When C18H4N2O4 (P2_1/c, #14) is calculated with r2SCAN+rVV10, the N 2p orbital occupancy per atom is 3.5 and the centre of gravity of the occupied N 2p states with respect to the top of the valence band is -2.99 eV. When Ta2RuPt (P4/mmm, #123) is calculated with r2SCAN, the Ta 5d orbital occupancy per atom is 3.9, the centre of gravity of the occupied Ta 5d states with respect to the Fermi energy is -2.70 eV, the Ru 4d orbital occupancy per atom is 7.3, the centre of gravity of the occupied Ru 4d states with respect to the Fermi energy is -2.59 eV, the Pt 5d orbital occupancy per atom is 8.7 and the centre of gravity of the occupied Pt 5d states with respect to the Fermi energy is -4.36 eV. We ran r2SCAN on Y3Au3Ga8 (C2/m, #12) and found that its Y 4d orbital occupancy per atom is 2.1, its centre of gravity of the occupied Y 4d states with respect to the Fermi energy is -2.72 eV, its Au 5d orbital occupancy per atom is 9.5, its centre of gravity of the occupied Au 5d states with respect to the Fermi energy is -5.49 eV, its Ga 4s orbital occupancy per atom is 1.1 and its centre of gravity of the occupied Ga 4s states with respect to the Fermi energy is -6.79 eV. We ran r2SCAN+rVV10 on Sr2GaSbSe5 (Cmc21) and found that its Ga 4s orbital occupancy per atom is 1.1, its centre of gravity of the occupied Ga 4s states with respect to the top of the valence band is -7.43 eV, its Ga 4p orbital occupancy per atom is 1.8, its Sb 5s orbital occupancy per atom is 1.9, its centre of gravity of the occupied Sb 5s states with respect to the top of the valence band is -8.17 eV and its Sb 5p orbital occupancy per atom is 2.4. When EuSe2O5 (P-1, #2) is calculated with r2SCAN, the Eu 5d orbital occupancy per atom is 0.9, the centre of gravity of the occupied Eu 5d states with respect to the Fermi energy is -5.01 eV, the Eu 4f orbital occupancy per atom is 6.6, the centre of gravity of the occupied Eu 4f states with respect to the Fermi energy is -0.69 eV, the Se 4p orbital occupancy per atom is 2.2 and the centre of gravity of the occupied Se 4p states with respect to the Fermi energy is -6.27 eV. When FrLi2H3 (Cmcm, #63) is calculated with r2SCAN, the H 1s orbital occupancy per atom is 1.6 and the centre of gravity of the occupied H 1s states with respect to the top of the valence band is -0.72 eV. We ran r2SCAN+U on Pb2TiVO6 (I4mm, #107) and found that its V 3d orbital occupancy per atom is 3.0, its centre of gravity of the occupied V 3d states with respect to the top of the valence band is -3.53 eV, its O 2p orbital occupancy per atom is 4.9 and its centre of gravity of the occupied O 2p states with respect to the top of the valence band is -3.66 eV. When Sc5Mg4Ag (P4/mmm, #123) is calculated with r2SCAN, the Sc 3d orbital occupancy per atom is 2.0, the centre of gravity of the occupied Sc 3d states with respect to the Fermi energy is -1.01 eV, the Ag 4d orbital occupancy per atom is 9.7 and the centre of gravity of the occupied Ag 4d states with respect to the Fermi energy is -5.29 eV. When Ta2Ir3B5 (Imm2, #44) is calculated with r2SCAN, the Ta 5d orbital occupancy per atom is 3.9, the centre of gravity of the occupied Ta 5d states with respect to the Fermi energy is -3.67 eV, the Ir 5d orbital occupancy per atom is 7.8, the centre of gravity of the occupied Ir 5d states with respect to the Fermi energy is -4.02 eV, the B 2p orbital occupancy per atom is 2.5 and the centre of gravity of the occupied B 2p states with respect to the Fermi energy is -4.84 eV. When Y2Nb4Al3C3 (C2/c, #15) is calculated with r2SCAN, the C 2p orbital occupancy per atom is 3.1 and the centre of gravity of the occupied C 2p states with respect to the Fermi energy is -3.83 eV. We ran r2SCAN on CaZnPF (P4/nmm) and found that its Zn 3d orbital occupancy per atom is 10, its centre of gravity of the occupied Zn 3d states with respect to the top of the valence band is -7.35 eV, its P 3p orbital occupancy per atom is 4.8, its centre of gravity of the occupied P 3p states with respect to the top of the valence band is -2.57 eV, its F 2p orbital occupancy per atom is 5.8 and its centre of gravity of the occupied F 2p states with respect to the top of the valence band is -6.37 eV. We ran r2SCAN on Sc2AgGa9 (P4/mmm, #123) and found that its Sc 3d orbital occupancy per atom is 2.1, its centre of gravity of the occupied Sc 3d states with respect to the Fermi energy is -2.36 eV, its Ag 4d orbital occupancy per atom is 9.7, its centre of gravity of the occupied Ag 4d states with respect to the Fermi energy is -5.74 eV, its Ga 4s orbital occupancy per atom is 1.1 and its centre of gravity of the occupied Ga 4s states with respect to the Fermi energy is -6.30 eV.